Computed values

ZrNbBi [I4/mmm, No. 139] | r²SCAN | 6p orbital population per Bi atom (occupied states): 3.6 | EF-referenced center of mass of the occupied Bi 6p partial DOS: -3.79 eV